Hf1 Ni1 Y1 (space group P4/nmm, no. 129) by r²SCAN -> energy of formation -0.33 eV/atom
As2 K2 Pb1 Sn1 (space group P3m1, no. 156), (11-20) surface, 8.4 Å film by HSE -> calculated band gap 1.04 eV
Cd1 Sc2 (space group Fmmm, no. 69) by GGA-PBEsol -> density of states within about 0.4 eV of the Fermi level 1.315 states/eV per atom
Br2 In1 Rb1 (space group C2/c, no. 15) by r²SCAN -> energy of formation -1.46 eV/atom
Hf5 Ni1 (space group P2/m, no. 10) by GGA-PBEsol -> density of states within about 0.4 eV of the Fermi level 1.124 states/eV per atom
Ga3 Y4 Zn1 (space group Pmm2, no. 25), point defect V_Zn^0, 32-atom cell, from the pure elements by r²SCAN -> defect formation energy 1.62 eV
La5LuO9 (space group P3m1), neutral O vacancy (site 1 of 9), 45-atom cell, from the pure elements by HSE (remark: doubtful: it includes the strain energy of another functional's geometry) -> defect formation energy 6.63 eV
Cu1 F6 Li1 Sr1 (space group P312, no. 149), point defect Cl_F, 1 in 18 by r²SCAN+rVV10 -> net spin moment of the cell 6 μB, largest spin moment on one atom 1.240 μB
Hf1 In4 O12 Sn2 (space group P1, no. 1) by r²SCAN -> mean distance from Hf to its 6 nearest neighbours 2.124 Å
Co4 Nb1 Sc1 (space group F-43m, no. 216), point defect Zn_Co, 1 in 16 by optB86b-vdW -> density of states within about 0.4 eV of the Fermi level 1.286 states/eV per atom
Ba5Mg (space group C2/m), (110) surface, 8.3 Å film by mBEEF -> work function 2.34 eV
Cd1 S3 Te1 Zn3 (space group P3m1, no. 156), point defect V_Zn^0 (site 3 of 6), 48-atom cell by HSE12s (remark: doubtful) -> calculated widest gap near the Fermi level 0.906 eV, net spin moment of the cell 0.326 μB, largest spin moment on one atom 0.047 μB
Cl6 Sn1 Sr1 Tl2 (space group R3, no. 146), point defect V_Tl^0 (site 2 of 2), 30-atom cell by DD-RSH-CAM -> calculated widest gap near the Fermi level 2.544 eV, calculated gap between filled and empty levels 2.152 eV, net spin moment of the cell 1 μB, largest spin moment on one atom 0.325 μB
Ge1 In2 N4 Zn1 (space group I-42m, no. 121) by PET-OMAD-S (machine-learned potential) -> volume 13.3 Å³/atom
Fe1 Pd1 Sb2 Ti2 (space group I-42d, no. 122) by MACE-MPA-0 (machine-learned potential) -> bulk modulus 141 GPa
Ir1 Mo4 Ru1 Ta1 W1 (space group Pmm2, no. 25) by r²SCAN -> density of states within about 0.4 eV of the Fermi level 0.968 states/eV per atom, shear modulus (Hill average) 120.7 GPa, Young's modulus (Hill average) 317.8 GPa, energy of mixing from W2Mo4RuIr and Ta2Mo4RuIr in the Pmmm structure -5.546 meV/atom, Poisson's ratio (Hill average) 0.317, longitudinal speed of sound in a polycrystal 5.697 km/s